Relaxed structures from a DFT study of In on P's site near the interface of Al2O3 on In-terminated InP(001)

They can include metastable forms and reference structures, such as a clean host or a free molecule. Learned potentials proposed many of the starting structures, and made any amorphous part.

A periodic cell (Al58H2In57O98P47, charge +4), relaxed in r2SCAN:
262
Lattice="11.8136 0 0 0 11.8136 0 0.3338 0.4991 31.6408" pbc="T T T"
In 0.186 0.007 0.134
O 7.859 10.965 0.132
In 3.057 2.759 0.329
In 5.898 0.176 0.389
In 11.791 4.51 0.835
In 8.837 9.353 0.938
In 3.012 8.97 1.146
P 4.584 4.588 1.423
P 7.488 1.774 1.642
P 7.424 7.408 1.663
P 1.538 1.435 1.837
P 1.315 7.301 1.889
P 4.621 10.56 2.041
P 10.634 10.689 2.018
In 5.985 3.235 3.1
In 8.926 0.308 3.215
In 3.213 5.871 3.176
In 6.054 8.931 3.375
In 0.11 9.063 3.446
In 3.073 0.179 3.484
In 0.268 2.853 3.508
In 8.7 6.328 3.544
P 4.619 1.745 4.709
P 1.631 4.581 4.708
P 7.434 4.563 4.745
P 4.47 7.485 4.709
P 7.539 10.524 4.69
P 10.344 1.678 4.823
P 10.443 7.555 4.826
P 1.613 10.487 4.878
In 6.032 0.178 6.21
In 0.076 0.171 6.303
In 3.109 3.11 6.276
In 8.928 3.175 6.336
In 0.129 6.04 6.278
In 5.973 6.073 6.276
In 3.082 8.991 6.319
In 8.943 9.091 6.298
P 7.464 1.646 7.718
P 1.577 1.669 7.695
P 4.521 4.611 7.732
P 10.44 4.623 7.734
P 1.572 7.538 7.725
P 7.452 7.582 7.688
P 4.555 10.527 7.686
P 10.423 10.525 7.746
In 3.051 0.176 9.195
In 8.945 0.195 9.24
In 0.101 3.128 9.228
In 6 3.132 9.227
In 3.047 6.081 9.236
In 8.949 6.127 9.204
In 11.901 9.03 9.222
In 5.995 9.057 9.222
P 7.476 4.644 10.641
P 1.543 10.539 10.643
P 4.501 1.672 10.653
P 10.435 1.661 10.675
P 1.542 4.64 10.667
P 4.529 7.558 10.662
P 10.424 7.57 10.676
P 7.47 10.524 10.669
In 6.012 0.226 12.141
In 3.02 3.164 12.132
In 8.963 3.182 12.129
In 2.995 9.022 12.097
In 6.02 6.106 12.179
In 11.888 6.097 12.197
In 8.937 9.042 12.159
In 11.891 11.991 12.196
P 4.489 10.509 13.479
P 1.518 1.747 13.599
P 7.481 1.74 13.576
P 4.508 4.621 13.592
P 1.536 7.609 13.635
P 10.371 10.518 13.631
P 10.417 4.611 13.65
P 7.517 7.552 13.656
In 3.056 12.029 14.911
In 6.009 9.141 14.985
In 8.933 0.268 15.081
In 5.963 3.148 15.095
In 3.026 6.092 15.06
In 11.782 8.995 15.143
In 11.851 3.153 15.2
In 8.971 6.045 15.192
P 4.617 7.565 16.444
P 1.429 10.717 16.351
P 4.634 1.454 16.456
P 7.284 10.754 16.464
P 7.444 4.551 16.645
P 1.575 4.676 16.58
P 10.408 1.615 16.672
P 10.491 7.43 16.749
In 2.986 9.11 17.455
In 8.817 9.107 17.547
In 3.032 2.911 17.659
In 6.334 6.414 17.952
In 0.353 0.393 18.167
In 8.839 2.963 18.175
O 1.474 7.955 18.331
In 0.484 6.155 18.421
In 6.011 0.344 18.454
O 7.277 8.105 18.592
O 1.473 2.024 18.786
O 7.713 1.419 19.162
O 4.405 3.324 19.16
H 9.604 4.016 19.314
O 2.597 10.187 19.282
O 8.546 10.263 19.348
O 3.297 5.994 19.654
Al 1.241 9.007 19.705
O 4.272 0.7 19.773
O 5.557 10.253 19.776
O 0.629 4.607 19.897
Al 7.067 9.307 19.885
O 11.334 9.353 19.919
Al 4.532 4.842 19.98
O 6.014 5.834 19.961
O 11.481 11.792 20.091
Al 1.054 2.932 20.223
Al 10.025 10.675 20.287
Al 3.9 10.863 20.299
O 11.7 6.986 20.61
Al 4.303 2.252 20.737
Al 7.882 1.456 20.962
O 11.35 2.484 21.033
Al 3.008 6.831 21.116
O 2.219 8.363 21.06
O 6.17 2.213 21.161
O 2.526 2.959 21.213
O 9.451 0.489 21.331
Al 0.377 5.526 21.369
O 7.084 8.269 21.372
Al 10.897 8.364 21.45
Al 6.131 6.744 21.512
O 4.675 4.063 21.591
O 9.522 9.589 21.599
Al 11.309 0.791 21.733
O 8.445 3.102 21.708
O 3.108 10.696 21.973
Al 10.174 3.302 22.111
Al 6.619 3.727 22.12
O 2.038 5.683 22.139
O 4.465 6.918 22.122
O 7.229 12.029 22.195
O 4.179 1.244 22.374
O 10.848 4.932 22.378
O 1.153 0.951 22.556
Al 3.008 4.1 22.56
O 6.839 5.485 22.56
O 9.789 7.424 22.609
Al 8.403 8.616 22.642
O 0.274 9.11 22.612
Al 2.097 9.293 22.575
Al 5.86 1.154 22.812
Al 8.874 11.592 23.015
Al 2.772 12.166 23.002
O 10.768 11.554 23.229
O 10.855 2.448 23.508
O 6.397 2.769 23.614
Al 10.143 6.048 23.609
O 1.547 3.764 23.735
O 2.829 8.146 23.747
O 8.461 10.04 23.838
Al 0.881 2.127 23.89
O 4.055 4.754 23.907
Al 3.769 6.595 23.915
Al 11.689 10.256 23.913
O 7.558 7.745 24.011
O 8.729 1.175 24.215
Al 7.105 6.069 24.248
O 1.689 10.357 24.212
O 8.841 5.239 24.47
O 6.023 0.54 24.628
O 2.731 1.175 24.595
O 11.595 6.394 24.608
Al 7.229 1.825 24.826
Al 1.096 5.164 24.782
O 5.262 6.9 24.814
Al 10.206 1.749 25.11
Al 2.297 8.993 25.198
Al 8.1 8.993 25.237
O 2.498 6.073 25.333
O 10.886 9.579 25.335
O 11.999 1.584 25.409
Al 4.972 4.468 25.371
O 6.689 4.804 25.452
O 6.284 9.61 25.549
O 9.353 7.635 25.795
Al 8.427 4.2 25.912
Al 11.253 7.786 25.859
Al 5.316 8.221 25.975
Al 6.057 11.279 26.018
Al 3.682 1.322 26.051
O 10.117 3.397 26.115
O 4.526 2.923 26.203
O 7.742 2.554 26.321
O 3.635 8.773 26.331
O 1.009 4.349 26.392
O 1.139 8.372 26.374
O 9.702 0.544 26.521
Al 10.172 10.569 26.736
O 8.476 9.803 26.836
O 4.551 11.761 26.806
Al 0.757 1.023 26.904
Al 2.528 5.249 27.007
O 4.391 5.314 26.951
O 12.069 11.212 27.044
Al 11.443 3.67 27.259
O 10.99 6.562 27.273
Al 9.228 6.7 27.262
O 6.432 7.55 27.253
O 2.398 1.356 27.358
O 6.934 12.069 27.413
O 8.505 5.114 27.48
Al 8.379 1.313 27.596
Al 2.539 8.093 27.67
Al 4.624 3.585 27.933
O 11.634 2.058 28.048
O 1.829 6.498 28.092
Al 5.421 6.344 28.201
Al 7.498 8.967 28.164
O 10.734 9.528 28.238
O 2.891 4.01 28.4
O 4.066 7.551 28.528
Al 0.422 10.346 28.51
Al 5.42 11.913 28.532
Al 12.006 6.27 28.639
O 5.89 9.813 28.627
O 4.742 1.983 28.698
O 5.953 4.628 28.678
O 8.743 7.587 28.652
O 8.329 2.72 28.933
Al 7.69 4.361 28.872
O 11.9 4.493 28.889
O 1.892 9.4 28.867
Al 3.104 1.417 28.984
O 9.26 12.24 29.067
Al 10.86 1.118 29.338
O 3.695 11.637 29.444
Al 9.866 8.66 29.522
Al 1.607 3.806 29.606
Al 5.095 8.548 29.56
O 8.318 9.672 29.654
O 12.062 11.665 29.72
O 6.085 7.114 29.887
O 11.453 7.314 29.914
Al 8.063 11.335 30.019
O 6.465 12.101 30.004
Al 2.876 10.274 30.07
O 2.1 2.186 30.201
O 8.077 4.794 30.578
O 4.058 9.191 30.8
O 10.816 1.998 30.875
In 8.881 2.81 31.033
O 1.879 4.653 31.138
O 10.482 9.284 31.087
In 0.513 8.489 31.392
O 1.801 10.392 31.496
H 4.779 2.066 31.606
In 6.789 6.153 31.555

A periodic cell (Al58H2In57O98P47, charge +4), relaxed in r2SCAN:
262
Lattice="11.8136 0 0 0 11.8136 0 0.3338 0.4991 31.6408" pbc="T T T"
In 0.468 0.032 0.074
O 7.818 10.958 0.126
In 2.957 2.869 0.312
In 5.837 0.254 0.388
In 11.71 5.015 0.729
In 8.893 9.352 0.85
In 3.076 9.036 1.137
P 4.543 4.662 1.391
P 7.509 1.813 1.574
P 7.453 7.454 1.642
P 1.563 1.506 1.892
P 1.348 7.393 1.856
P 10.684 10.738 1.855
P 4.627 10.648 2.075
In 5.981 3.298 3.049
In 8.996 0.342 3.146
In 0.16 3.142 3.244
In 3.214 5.964 3.186
In 6.102 8.998 3.351
In 0.115 9.148 3.389
In 3.061 0.261 3.52
In 8.766 6.352 3.493
P 7.592 10.592 4.646
P 4.658 1.807 4.692
P 10.398 1.797 4.69
P 1.632 4.638 4.666
P 7.447 4.618 4.689
P 4.509 7.564 4.689
P 10.47 7.624 4.784
P 1.606 10.535 4.867
In 6.071 0.232 6.18
In 0.076 0.281 6.227
In 3.111 3.179 6.228
In 0.157 6.098 6.237
In 5.999 6.128 6.243
In 8.948 3.203 6.259
In 3.091 9.043 6.299
In 8.973 9.146 6.269
P 1.595 1.727 7.657
P 7.497 1.699 7.688
P 4.539 4.663 7.694
P 10.449 4.667 7.675
P 1.589 7.586 7.707
P 7.48 7.634 7.657
P 4.579 10.581 7.651
P 10.451 10.604 7.696
In 3.064 0.224 9.159
In 8.966 0.238 9.213
In 0.108 3.18 9.186
In 6.016 3.179 9.19
In 3.064 6.122 9.211
In 8.97 6.162 9.168
In 0.1 9.092 9.183
In 6.01 9.1 9.191
P 4.519 1.713 10.623
P 10.455 1.705 10.65
P 1.555 4.676 10.642
P 7.494 4.683 10.615
P 4.548 7.598 10.639
P 10.441 7.615 10.639
P 1.563 10.583 10.618
P 7.487 10.563 10.643
In 6.021 0.258 12.115
In 3.029 3.192 12.108
In 8.973 3.213 12.107
In 3.006 9.054 12.075
In 8.948 9.071 12.134
In 11.904 0.214 12.173
In 6.032 6.137 12.158
In 11.898 6.135 12.168
P 4.502 10.537 13.463
P 1.536 1.771 13.588
P 7.492 1.764 13.559
P 4.518 4.647 13.574
P 10.43 4.644 13.629
P 1.549 7.636 13.619
P 7.531 7.579 13.642
P 10.385 10.545 13.612
In 3.063 12.043 14.906
In 3.031 6.108 15.046
In 6.012 9.158 14.971
In 8.937 0.284 15.066
In 5.968 3.166 15.079
In 11.79 9.017 15.129
In 11.859 3.178 15.178
In 8.981 6.066 15.181
P 4.649 1.464 16.448
P 4.625 7.576 16.437
P 1.441 10.725 16.357
P 7.296 10.759 16.461
P 7.454 4.561 16.636
P 1.583 4.688 16.578
P 10.415 1.636 16.652
P 10.508 7.442 16.743
In 2.985 9.104 17.459
In 8.817 9.101 17.543
In 3.031 2.907 17.645
In 6.333 6.41 17.952
In 0.336 0.402 18.157
In 8.844 2.966 18.168
In 6.027 0.333 18.449
In 0.493 6.146 18.44
O 1.487 7.944 18.358
O 7.29 8.09 18.601
O 1.481 2.014 18.783
O 7.743 1.398 19.154
O 4.399 3.306 19.158
H 9.6 4.019 19.315
O 2.627 10.157 19.306
O 8.566 10.235 19.36
O 3.298 5.975 19.668
Al 1.269 8.997 19.734
O 4.288 0.671 19.768
O 5.581 10.226 19.804
O 0.645 4.587 19.912
Al 7.088 9.281 19.904
Al 4.533 4.82 19.983
O 6.01 5.82 19.963
O 11.367 9.332 19.967
O 11.475 11.779 20.081
Al 1.062 2.909 20.228
Al 10.044 10.636 20.3
Al 3.929 10.835 20.315
O 11.69 6.946 20.631
Al 4.322 2.231 20.726
Al 7.907 1.425 20.954
O 11.354 2.464 21.032
O 6.193 2.182 21.142
Al 3.017 6.807 21.133
O 2.221 8.336 21.099
O 2.528 2.92 21.231
O 9.466 0.449 21.349
Al 0.39 5.495 21.39
O 7.099 8.228 21.39
Al 6.127 6.714 21.522
Al 10.914 8.328 21.479
O 4.686 4.027 21.586
O 9.525 9.541 21.61
Al 11.302 0.769 21.741
O 8.465 3.072 21.705
O 3.117 10.66 22.001
Al 10.19 3.281 22.122
Al 6.632 3.69 22.107
O 4.466 6.901 22.147
O 2.051 5.655 22.158
O 7.245 11.986 22.179
O 4.209 1.211 22.349
O 10.878 4.904 22.424
O 1.146 0.904 22.541
Al 3.005 4.063 22.574
O 6.848 5.447 22.556
O 0.28 9.066 22.649
Al 2.101 9.258 22.623
O 9.818 7.393 22.671
Al 8.415 8.564 22.656
Al 5.886 1.118 22.796
Al 8.873 11.542 23.022
Al 2.786 12.168 22.953
O 10.762 11.502 23.257
O 10.856 2.385 23.499
O 6.428 2.726 23.592
Al 10.176 6.011 23.667
O 1.534 3.728 23.764
O 2.799 8.089 23.806
Al 0.909 2.068 23.902
O 4.052 4.721 23.896
Al 3.728 6.538 23.932
O 8.454 9.985 23.852
Al 11.682 10.204 23.945
O 7.559 7.683 24.038
O 8.716 1.112 24.243
Al 7.148 5.995 24.24
O 1.672 10.298 24.275
O 2.71 1.198 24.531
O 8.851 5.176 24.467
O 6.033 0.494 24.609
Al 7.214 1.794 24.832
O 11.581 6.318 24.751
Al 1.101 5.088 24.872
O 5.215 6.808 24.859
Al 10.199 1.689 25.093
Al 8.085 8.931 25.242
Al 2.275 8.943 25.262
O 11.975 1.501 25.399
Al 4.946 4.551 25.4
O 2.511 5.953 25.427
O 10.877 9.523 25.37
O 6.693 4.787 25.476
O 6.252 9.551 25.562
Al 8.419 4.17 25.928
O 9.374 7.557 25.868
Al 3.691 1.346 25.984
Al 11.255 7.739 25.98
Al 5.268 8.163 25.983
Al 6.036 11.24 26.011
O 10.087 3.316 26.109
O 4.564 2.934 26.151
O 7.711 2.527 26.333
O 3.602 8.69 26.397
O 0.968 4.243 26.458
O 1.129 8.313 26.457
O 9.684 0.502 26.573
Al 10.133 10.533 26.713
O 4.525 11.759 26.731
O 8.435 9.762 26.823
Al 0.787 0.947 26.873
O 4.37 5.271 27.046
O 12.088 11.148 27.064
O 2.402 1.363 27.247
Al 2.508 5.02 27.155
Al 11.391 3.555 27.264
O 6.352 7.519 27.281
Al 9.248 6.697 27.375
O 6.902 12.029 27.432
O 8.548 5.1 27.488
Al 8.325 1.303 27.602
O 11.006 6.709 27.588
Al 2.498 7.944 27.715
Al 4.694 3.553 27.915
O 11.659 1.953 28.062
Al 7.338 8.977 28.095
O 1.82 6.333 28.155
O 10.664 9.513 28.228
Al 5.375 6.319 28.271
O 2.949 3.687 28.423
Al 0.378 10.287 28.528
Al 5.296 11.962 28.499
O 4.803 1.952 28.641
O 3.998 7.49 28.624
O 5.757 9.797 28.561
O 5.979 4.628 28.712
O 8.613 7.618 28.682
Al 3.038 1.718 28.876
O 8.311 2.739 28.933
Al 7.705 4.39 28.88
O 11.641 4.355 28.899
Al 12.06 6.086 28.85
O 1.797 9.297 28.994
O 9.176 0.464 29.139
Al 10.816 1.015 29.314
O 3.563 11.757 29.314
Al 9.603 8.84 29.44
Al 5.047 8.543 29.567
O 8.131 9.76 29.594
O 11.883 11.516 29.792
O 6.057 7.133 29.915
Al 0.679 3.246 30.038
Al 2.901 10.355 30.003
Al 7.922 11.401 30.032
O 6.318 12.085 30.025
O 1.842 1.902 30.197
O 11.971 6.714 30.497
O 10.988 2.257 30.641
O 8.125 4.863 30.564
O 4.077 9.297 30.782
In 8.911 2.892 30.995
O 10.439 8.984 30.963
O 1.487 4.298 31.209
In 0.616 8.594 31.278
H 4.666 2.195 31.487
O 1.874 10.471 31.472
In 6.804 6.191 31.572

A periodic cell (Al58H2In57O98P47, charge -1, net moment 1 μB), relaxed in r2SCAN:
262
Lattice="11.8136 0 0 0 11.8136 0 0.3338 0.4991 31.6408" pbc="T T T"
In 0.366 0.192 0.063
O 7.867 10.977 0.124
In 11.252 6.958 0.199
In 6.017 0.368 0.358
In 3.076 2.969 0.626
In 11.356 4.349 0.884
In 8.882 9.42 1.003
In 3.046 9.289 1.142
P 4.655 4.745 1.607
P 7.569 1.879 1.713
P 7.514 7.425 1.764
P 1.487 7.573 1.885
P 1.579 1.513 2.001
P 10.721 10.79 1.987
P 4.805 10.711 2.058
In 9.285 5.984 3.124
In 9.042 0.395 3.234
In 6.113 3.329 3.206
In 3.119 6.115 3.208
In 0.145 3.233 3.337
In 6.147 8.96 3.353
In 0.193 9.158 3.439
In 3.181 0.266 3.48
P 7.609 4.736 4.733
P 7.621 10.584 4.714
P 4.694 1.827 4.787
P 10.48 1.785 4.837
P 1.717 4.652 4.791
P 4.56 7.581 4.779
P 10.493 7.613 4.787
P 1.699 10.589 4.915
In 6.12 0.239 6.194
In 6.105 6.145 6.222
In 0.2 6.152 6.212
In 9.047 9.118 6.234
In 0.151 0.281 6.263
In 3.174 3.217 6.282
In 8.987 3.244 6.262
In 3.15 9.073 6.309
P 7.546 1.719 7.738
P 1.65 1.751 7.736
P 10.508 4.701 7.723
P 7.541 7.659 7.717
P 4.626 10.605 7.724
P 10.5 10.593 7.74
P 4.631 4.699 7.755
P 1.639 7.614 7.757
In 3.109 0.245 9.18
In 9.021 0.246 9.198
In 0.148 3.21 9.19
In 6.071 3.195 9.202
In 3.119 6.14 9.201
In 9.023 6.179 9.169
In 0.143 9.101 9.19
In 6.066 9.114 9.198
P 4.564 1.736 10.674
P 10.491 1.725 10.683
P 1.601 4.705 10.678
P 7.543 4.704 10.66
P 4.588 7.618 10.678
P 10.484 7.63 10.69
P 1.597 10.6 10.664
P 7.534 10.587 10.683
In 6.061 0.273 12.123
In 3.063 3.214 12.111
In 9.013 3.227 12.113
In 3.039 9.066 12.078
In 8.984 9.087 12.139
In 11.932 0.232 12.174
In 11.936 6.148 12.176
In 6.067 6.152 12.157
P 4.529 10.552 13.488
P 1.561 1.794 13.612
P 7.525 1.786 13.589
P 4.546 4.67 13.603
P 10.411 10.566 13.644
P 10.46 4.66 13.662
P 7.558 7.598 13.669
P 1.578 7.656 13.651
In 3.083 0.245 14.903
In 6.033 9.168 14.976
In 8.959 0.301 15.076
In 5.992 3.183 15.08
In 3.049 6.122 15.056
In 11.808 9.027 15.135
In 11.88 3.188 15.189
In 8.999 6.082 15.185
P 1.453 10.748 16.366
P 4.658 1.488 16.453
P 4.638 7.594 16.457
P 7.307 10.779 16.469
P 1.592 4.71 16.595
P 10.432 1.65 16.678
P 7.468 4.58 16.65
P 10.518 7.458 16.761
In 2.99 9.122 17.46
In 8.828 9.121 17.545
In 3.032 2.924 17.646
In 6.336 6.421 17.963
In 0.343 0.402 18.179
In 8.855 2.987 18.176
O 1.485 7.963 18.347
In 6.019 0.353 18.441
In 0.491 6.161 18.455
O 7.297 8.107 18.595
O 1.488 2.022 18.782
O 7.739 1.418 19.132
O 4.395 3.323 19.157
H 9.602 4.051 19.318
O 2.612 10.177 19.303
O 8.559 10.261 19.351
O 4.27 0.684 19.748
O 3.28 5.982 19.667
Al 1.254 9.013 19.723
O 5.566 10.239 19.782
O 0.632 4.584 19.907
Al 7.082 9.302 19.896
O 11.345 9.328 19.942
Al 4.518 4.832 19.995
O 5.994 5.832 19.964
O 11.501 11.769 20.102
Al 1.055 2.909 20.23
Al 10.039 10.658 20.307
Al 3.917 10.852 20.313
O 11.674 6.939 20.609
Al 4.307 2.236 20.73
Al 7.891 1.426 20.936
O 11.337 2.458 20.996
O 6.173 2.187 21.109
Al 2.991 6.806 21.14
O 2.201 8.338 21.076
O 2.525 2.927 21.22
O 9.457 0.453 21.307
Al 0.355 5.486 21.389
O 7.069 8.239 21.362
Al 6.113 6.721 21.536
Al 10.885 8.323 21.463
O 4.666 4.025 21.588
O 9.499 9.538 21.583
O 8.449 3.063 21.683
Al 11.302 0.784 21.774
O 3.111 10.653 21.981
Al 10.174 3.251 22.114
Al 6.608 3.681 22.113
O 2.02 5.646 22.134
O 4.447 6.891 22.133
O 7.222 11.958 22.101
O 4.191 1.18 22.328
O 10.818 4.887 22.379
O 1.158 0.91 22.535
O 6.82 5.438 22.548
Al 2.982 4.067 22.586
O 9.768 7.372 22.599
Al 8.384 8.563 22.646
O 0.258 9.051 22.627
Al 2.078 9.259 22.607
Al 5.871 1.074 22.778
Al 8.866 11.521 22.985
Al 2.773 12.14 22.98
O 10.761 11.462 23.182
O 10.877 2.33 23.452
O 6.395 2.681 23.559
Al 10.105 6.002 23.63
O 1.508 3.725 23.732
O 2.791 8.097 23.763
O 8.418 9.982 23.815
Al 0.929 2.045 23.937
O 4.037 4.717 23.906
Al 11.663 10.195 23.941
Al 3.717 6.548 23.966
O 7.514 7.685 23.98
O 8.736 1.127 24.116
O 1.67 10.311 24.216
Al 7.075 6.01 24.258
O 8.796 5.176 24.45
O 6.062 0.432 24.531
O 2.694 1.218 24.533
O 11.572 6.34 24.587
Al 7.236 1.737 24.767
Al 1.051 5.098 24.831
O 5.216 6.851 24.837
Al 10.181 1.69 25.105
Al 2.252 8.938 25.232
Al 8.041 8.94 25.241
O 2.465 6.001 25.345
O 10.828 9.514 25.324
O 11.972 1.478 25.403
Al 4.912 4.478 25.427
O 6.641 4.746 25.432
O 6.22 9.545 25.511
O 9.294 7.567 25.774
Al 8.396 4.134 25.93
Al 11.199 7.73 25.877
O 10.119 3.361 26.048
Al 5.267 8.168 26.031
Al 6.001 11.229 25.976
Al 3.593 1.327 26.055
O 7.737 2.486 26.214
O 4.441 2.922 26.204
O 9.643 0.479 26.438
O 0.979 4.267 26.412
O 1.081 8.305 26.364
O 3.582 8.717 26.35
O 4.48 11.741 26.672
O 8.418 9.761 26.809
Al 10.123 10.524 26.771
Al 0.643 0.94 26.961
O 4.338 5.291 26.993
O 12.009 11.111 27.048
Al 2.48 5.188 27.078
O 10.935 6.435 27.198
O 6.399 7.483 27.246
O 2.304 1.327 27.317
Al 11.386 3.601 27.296
Al 9.169 6.635 27.267
O 6.859 12.049 27.339
O 8.45 5.055 27.476
Al 8.336 1.274 27.59
Al 2.49 8.069 27.741
O 11.488 1.975 28.037
Al 4.58 3.557 27.981
O 1.762 6.465 28.095
Al 7.478 8.934 28.189
O 10.658 9.455 28.223
Al 5.42 6.311 28.277
O 2.848 3.971 28.47
O 4.034 7.516 28.541
Al 5.385 11.881 28.517
Al 11.925 6.193 28.611
O 8.679 7.56 28.619
O 5.856 9.765 28.566
Al 0.341 10.269 28.57
O 4.675 1.928 28.651
O 5.935 4.573 28.677
O 8.34 2.647 28.758
Al 7.686 4.222 28.931
O 11.887 4.421 28.884
O 1.866 9.398 28.856
Al 3.033 1.35 28.956
O 9.207 12.105 28.964
O 3.684 11.563 29.262
Al 10.735 1.052 29.398
Al 5.045 8.551 29.576
Al 9.844 8.57 29.555
Al 1.56 3.718 29.718
O 11.252 7.273 29.741
O 8.287 9.636 29.66
O 11.957 11.591 29.702
O 6.045 7.115 29.901
Al 8.04 11.308 30.035
O 6.429 12.058 29.984
O 1.919 2.019 30.112
Al 2.832 10.306 30.071
O 8.01 4.808 30.581
O 4.027 9.231 30.787
O 10.809 1.869 30.922
O 10.386 9.027 31.202
O 1.792 4.499 31.262
O 2.085 10.898 31.521
H 4.758 2.277 31.622
In 9.5 3.467 31.597
In 6.836 6.24 31.615
